HSE06 predicts that interstitial H in amorphous In-Ga oxide (In:Ga = 1:2) (180-atom sample no. 6, Fermi level at the conduction band minimum, against ½H2) (remark: a learned potential made the glass; the activation energy is too high, to judge by measurements) has an E_form,min + E_mig (long-range), charge +1 of 0.44 eV.

r2SCAN with a full core hole predicts that an O atom (of a hydroxyl; neighbours Zn at 1.97 Å (which has 4 O), Zn at 2.09 Å (4 O), Zn at 2.22 Å (5 O); H at 0.993 Å; 0.99 Å from the defect) at interstitial H (charge +1; as a hydroxyl; nearest metals Zn at 2.3 Å, Zn at 2.4 Å, Zn at 2.5 Å, Zn at 2.5 Å and Zn at 2.8 Å) in non-crystalline In-Zn oxide of metal composition In:Zn = 1:5 (remark: such values missed their lab check; a learned potential made the glass) has a chemical shift of the O K absorption edge onset vs. the same atom with the defect absent of 1.37 eV and a ΔE_centroid (O K-edge XAS, relative to the same atom without the defect) of 0.85 eV.

r2SCAN+rVV10 gives PH3 adsorbed on low-quartz SiO2(10-10) with 7.6 vicinal silanols per nm² (molecular adsorption, coverage 0.76 nm⁻²) a minimum nonbonded P(ads)···H(surf) distance of 2.27 Å and a largest change in P-H bond length on adsorption of -0.007 Å.

r2SCAN ΔSCF on r2SCAN+rVV10 geometries predicts that a C atom (bonded to 2 H, C and S) of intact adsorbed EtSH on bare Ta(110) (coverage 0.81 per nm²) (remark: not checked against measurements; at best metastable, as a reacted form is lower) has a core-level C 1s binding-energy shift (relative to C bonded to 2 H, C and S in gaseous EtSH, after adding the adsorbate-free surface's work function) of -1.76 eV, an initial-state part of the C 1s shift (relative to C bonded to 2 H, C and S in gaseous EtSH, after adding the adsorbate-free surface's work function) of 1.21 eV and a final-state (screening) part of the C 1s shift (relative to C bonded to 2 H, C and S in gaseous EtSH, after adding the adsorbate-free surface's work function) of -2.97 eV.

HSE06 ΔSCF on r2SCAN+rVV10 geometries gives a surface O atom (bonded to Zn, and to Mo of the adsorbate; 0.9 Å above the adsorbate-free surface's top heavy atom) beside intact adsorbed MoF6 on fluorinated wurtzite-phase ZnO(10-10) carrying 11.9 F/nm² (surface coverage 0.75 nm⁻²) (remark: its lab check passed, but had no case like this; the surface is metastable, as it has a lower form; partly dissociated, with a bond stretched by over 18%; at best metastable, as a reacted form is lower; a bond of the surface opens; less sure, as electrons probably drifted into a level that the hole pulls down) an O 1s core-level binding energy (CLBE, from the surface's pre-adsorption vacuum level, aligned to one measured peak) of 538.86 eV and an E_B(O 1s) − E_B(substrate O 1s) of 1.62 eV.

HSE06 gives Cr_Ga in gallium(III) phosphide (most favourable atomic arrangement for each defect charge) (remark: not checked against measurements) a formation energy change ΔE_form of the defect in charge state 0 for a -1.5% hydrostatic change in cell volume of 4 meV, a formation energy change ΔE_form of the defect in charge state 0 for a +1.5% hydrostatic change in cell volume of -6 meV, an E_f(ε) − E_f(0) for charge state q = 0, biaxial strain ε = -2% in the (001) plane, most favorable orientation of -108 meV, an E_f(ε) − E_f(0) for charge state q = 0, biaxial strain ε = +2% in the (001) plane, most favorable orientation of -90 meV, an E_form(ε = -1%) − E_form(ε = 0), uniaxial σ ∥ [110], q = 0, lowest-energy orientation of -17 meV and an E_form(ε = +1%) − E_form(ε = 0), uniaxial σ ∥ [110], q = 0, lowest-energy orientation of -56 meV.

HSE06 on r2SCAN geometries predicts that an In atom (neighbours O at 2.06, 2.13, 2.14, 2.19, 2.26 and 2.53 Å; nearest metal Ga at 3.07 Å; 4.97 Å from the defect) at an O vacancy with one H 4.0 Å away (charge 0; as H on metal; the missing O was bonded to 2 In and 2 Ga; the metals nearest to the vacant site are In at 1.7 Å, Zn at 1.8 Å, Ga at 2.2 Å, Ga at 3.2 Å and Ga at 3.6 Å) in amorphous indium gallium zinc oxide with an atomic ratio of In:Ga:Zn = 2:3:1 (remark: not checked against measurements; a learned potential made the glass; it may ionize in a larger cell; this method's Ga and In couplings were 30 to 70% too small in two measured radicals; the isotropic part lacks core polarization; this form is never the stable one in HSE06) has a Fermi contact term for ¹¹⁵In of 94.0 MHz, a smallest-magnitude principal value of the ¹¹⁵In hyperfine tensor of 92.0 MHz, an intermediate-magnitude principal value of the ¹¹⁵In hyperfine tensor of 92.0 MHz and a ¹¹⁵In hyperfine coupling tensor principal component (largest in magnitude) of 97.0 MHz.

BEEF-vdW on rev-vdW-DF2 geometries gives an ordered monolayer of the carboxylic acid C11H5F17O2 (R-COOH → RCOO* + ½ H2, R = 1H,1H,2H,2H-perfluorodecyl) on bare CoSi2(111), ending in a Si-Co-Si trilayer (3.28 molecules per nm², 2 per cell) (remark: this kind of calculation missed its lab check; such changes were mostly too negative) a WF shift vs. uncoated substrate of -0.28 eV.

r2SCAN on HSE06 geometries gives the Cd_Ga–B_Ga complex in gallium(III) nitride (charge 0, spin 1/2, about C1 symmetry, nucleus: Ga with 4 N at 1.91 to 2.04 Å, 2.04 Å from the atom with the most spin) (remark: the isotropic part lacks core polarization; in a test radical the isotropic part was over 25% off the all-electron value) a ⁶⁹Ga isotropic hyperfine coupling of -76.0 MHz and a dipolar hyperfine coupling T(⁶⁹Ga) (A∥ = A_iso + 2T) of -1.80 MHz.

rev-vdW-DF2 gives the surface reaction CH3CH(CH3)NH_ads → CH3CH(CH3)N_ads + H_ads on NiSi(010) terminated by both Ni and Si atoms (axis convention b < a < c) (remark: not checked against measurements) a reaction energy with each species adsorbed separately of -0.22 eV.

PBE0-D3(BJ)/SMD//B3LYP-D4 predicts that water attack on cluster-modeled SiCN (Si(OH)3-N(CH3)SiH3) with Si-N bond rupture in aqueous solution (alternative associative route rather than the lowest found, in neat water with 3 additional explicit waters) (remark: this method missed its lab check; ωB97M-V's Si-N barriers are far below those from measured etch rates) has a Gibbs free energy barrier at 25 °C (largest rise from the reactants or any preceding minimum) of 82.6 kJ mol⁻¹.

r2SCAN ΔSCF on r2SCAN+rVV10 geometries gives an O atom (bonded to H and C, and to Ti of the surface; donating an H bond to F) of intact adsorbed MeOH on fluorine-terminated anatase TiO2(101) with 5.2 terminal and 5.2 bridging F atoms per square nanometre (surface coverage 0.86 nm⁻²) (remark: not checked against measurements) a chemical shift ΔE_b of the O 1s binding energy relative to O bound to H and C in gaseous methyl alcohol of 0.79 eV, an initial-state part of the O 1s shift (relative to O bonded to H and C in gaseous MeOH) of 3.08 eV and a final-state (screening) part of the O 1s shift (relative to O bonded to H and C in gaseous MeOH) of -2.29 eV.